First-principles data

A P dopant on a Si site paired with a P dopant on a Si site in zircon-type ZrSiO$_{4}$ (in its lowest form at each charge) was studied in DFT-r2SCAN (remark: the pair may not be bound; not checked against measurements), where its relaxation volume (charge +2, Fermi level at the valence band top) equals -2.7 Å³, its relaxation volume (charge +2, Fermi level at the conduction band bottom) equals 6.1 Å³, its slope of the formation energy with tensile biaxial strain in the (001) plane (charge +2, Fermi level at the valence band top) equals -24 meV/%, its slope of the formation energy with tensile strain under uniaxial stress along [100] (charge +2, Fermi level at the valence band top, minimum over orientations) equals -12 meV/% and its slope of the formation energy with tensile strain under uniaxial stress along [100] (charge +2, Fermi level at the valence band top, maximum over orientations) equals -10 meV/%.
Within DFT-r2SCAN, an In atom (bonded to 6 O; 3.11 Å from the defect) at an O vacancy (charge +2; the missing O was bonded to 2 In and 1 Ga; nearest metals Ga at 2.3 Å, In at 2.5 Å, In at 2.6 Å, Zn at 2.9 Å and In at 3.1 Å) in non-crystalline In–Ga–Zn oxide with [In]:[Ga]:[Zn] = 3:2:1 (remark: not checked against measurements; a learned potential made the glass; without the cell's charged background, about 0.2 eV higher per unit of positive charge; with the core hole its sign may differ) is found to have an initial-state In 1s binding-energy shift (relative to its element's mean in the defect-free film) of -0.33 eV and an initial-state In 1s binding-energy shift (relative to the same atom without the defect) of -0.29 eV.
the formation of Al(CH$_{3}$)$_{2}$* and Cl* from Al(CH$_{3}$)$_{2}$Cl* on the Al/Co-terminated CoAl(110) slab with CH$_{3}$ preadsorbed at a surface density of 6.6 nm⁻² (0.91 nm² cell) was studied in harmonic transition-state theory on rev-vdW-DF2 (remark: this method missed its lab check on clean surfaces' barriers; the barrier may be too high, as the path starts above the reactants' lowest state; the saddle has no imaginary mode on a rigid slab; the layer rearranges into a higher form than its reference, and a lower one may exist; any barrier to entering the layer is left out), where its log10 of the reaction probability per collision from the gas (300 °C, if the layer doesn't block it) equals -8.9.
Within RPBE//rev-vdW-DF2, SiH$_{3}$SiH$_{2}$SiH$_{2}$ adsorbed on Si-terminated tetragonal MoSi$_{2}$(112) precovered with 1.8 C$_{6}$H$_{6}$ per nm² (1.65 nm² cell) (remark: the same calculation in rev-vdW-DF2 missed its lab check on clean surfaces; an adsorbed state may be short-lived; the clean surface's cell may differ in width) is found to have a change in adsorption energy from the clean surface (positive if weaker) of 0.40 eV.
Within r2SCAN on r2SCAN+rVV10 geometries, the reaction Si-O + HCl → Si-Cl + H-O of one molecule with one Si-O bond in amorphous SiOCN network in which 11% of the atoms are hydrogen (simulation cell Si$_{40}$O$_{40}$N$_{18}$C$_{10}$H$_{14}$) (lowest found in a search over such bonds) (remark: the same calculation in r2SCAN+rVV10 missed its lab check on reaction energies; the glass is a bond-switching model) is found to have a reaction energy (from the free gas and the empty glass, negative if favourable) of -0.09 eV.
Within r2SCAN + harmonic transition-state theory, a regular Sn-O bond near the interface of amorphous SiO2 on rutile SnO2(101) (0.8 Å into the rutile SnO2 from interface 1, total charge 0, reaction: Sn-O + H2 → Sn-H + H-O) (remark: one path at one site in one model; the bonds that change differ from those named; only H's modes are counted; no tunnelling; not checked against measurements) is found to have a kinetic isotope effect on the forward rate, hydrogen over deuterium (at 125 °C) of 3.2, a kinetic isotope effect on the forward rate, hydrogen over deuterium (at 400 °C) of 2.4, a kinetic isotope effect on the reverse rate, hydrogen over deuterium (at 125 °C) of 2.9 and a kinetic isotope effect on the reverse rate, hydrogen over deuterium (at 400 °C) of 2.0.
Within r2SCAN+rVV10, a superlattice of alternating rutile TiO$_{2}$ and ZrO$_{2}$ layers in the (100) orientation (7 and 1 cation planes in turn, stress-free, space group P2) (remark: not checked against measurements; the rutile cell can't hold a distortion that may lower it) is found to have an effective coordination number of Zr of 6, a largest displacement of Zr from its ideal site of 0.00 Å and a largest displacement of O from its ideal site of 0.16 Å.
Within DFT-r2SCAN, ZnTe:Sb (F-43m, [Sb] = 1.1×10²¹ cm⁻³, 6.25% of the Te sublattice) (periodic array of neutral dopants, at the undoped r2SCAN+rVV10 lattice, no spin-orbit coupling) (remark: the same calculation in HSE06 missed its lab check; the mass is rough, as the band is strongly mixed) is found to have an optical effective mass of the holes of 0.528 m_e and a unscreened plasma energy of 1.70 eV.
one Sr atom on a free-standing 1H-MoS$_{2}$ sheet with an O impurity on one S site of the upper surface (at the transition state for passing through) was studied in r2SCAN+rVV10, where its height above the sheet's mid-plane equals -0.19 Å, its Bader charge of Sr equals 1.24 e, its Hirshfeld moment of Sr equals 0.00 μB, its net spin moment equals 0.0 μB, its shortest Sr-O distance equals 2.17 Å and its shortest Sr-Mo distance equals 2.38 Å.
Within ωB97M-V//ωB97X-D3(BJ), NCO neutral loss (Y(NCO)3⁻ → Y(NCO)2⁻, gas phase) (remark: not checked against measurements) is found to have a dissociation energy at 0 K of 5.25 eV.
The reaction Ga-O + CH3OH → Ga-OCH3 + H-O of one molecule with one Ga-O bond in amorphous phase of InGaZnO$_{4}$ (at one 1.86 Å bond picked as typical, with the attacked Ga bonded to 5 O, and the leaving O to 2 Ga, 1 In and 1 Zn at angles of 91°, 100° and 158° to the bond) was studied in PBE0-D3(BJ) on r2SCAN+rVV10 geometries (remark: not checked against measurements; a learned potential made the glass; other bonds change too; the search is unsure in glasses with a metal; includes a lasting rearrangement of the glass), where its energy of the molecule beside the bond before it reacts (relative to the free gas and the empty glass) equals 2.37 eV.
Within DFT-HSE06, a Ge dangling bond (backed by two O and one Ge) near the interface of GeO2 on Ge(001) (model 2) (1.1 Å into the amorphous GeO2 from interface 1, total charge 0, reaction: Ge• + HCl → Ge-Cl + H) (remark: one path at one site in one model; the released atom ends up bonded, not free; may include a change elsewhere in the stack; the start is hardly a minimum; not checked against measurements) is found to have an energy of the initial state relative to the neutral dangling bond alone and HCl in the gas of 0.73 eV.
Within r2SCAN+rVV10, a single Ni adatom on the Al(100) surface (remark: this method missed its lab check on metal adatoms; the adatom is metastable, as it's lower once it enters or rearranges the surface) is found to have an adsorption energy from the free atom (negative if bound) of -5.285 eV.
the abstraction reaction Ga(CH$_{3}$)$_{3}$ + NH$_{2}$ → Ga(CH$_{2}$)(CH$_{3}$)$_{2}$ + NH$_{3}$ in the gas phase was studied in PBE0-D3(BJ)//ωB97X-D3(BJ), where its reaction enthalpy at 298 K equals -31.5 kJ/mol.
Within optB88-vdW//rev-vdW-DF2, atomic H coadsorbed with a pre-existing I adlayer (6.9 atoms nm⁻²) on Si-terminated NiSi$_{2}$(111) (1.15 nm² cell) (remark: the same calculation in rev-vdW-DF2 missed its lab check on clean surfaces) is found to have a formation energy (against H2(g)) of -0.26 eV and a change in adsorption energy from the clean surface (positive if weaker) of 0.04 eV.
An O atom (neighbours Zn at 1.92 Å (which has 4 O), Zn at 1.94 Å (4 O), Zn at 1.97 Å (5 O), Zn at 1.98 Å (4 O)) in non-crystalline In–Ga–Zn oxide with [In]:[Ga]:[Zn] = 2:1:3 (defect-free, quenched sample 7, 1 eV broadening, energy scale calibrated to ZnO's measured peak) was studied in r2SCAN with half a core hole (remark: not checked against measurements; a learned potential made the glass), where its peak cross-section of the O K-edge absorption (1st of 3 peaks) equals 0.70 Mb, its peak cross-section of the O K-edge absorption (2nd of 3 peaks) equals 1.06 Mb and its peak cross-section of the O K-edge absorption (3rd of 3 peaks) equals 1.01 Mb.